{"compound": "Ca4 Co1", "space_group": "Pm-3m, no. 221", "method": "r²SCAN", "volume [Å³ per atom]": 33.9}
{"compound": "ordered Al0.5In0.5S", "space_group": "R-3m, no. 166", "method": "LDA", "remark": "doubtful: it includes the strain energy of another functional's geometry", "formation energy [eV per atom]": -0.85}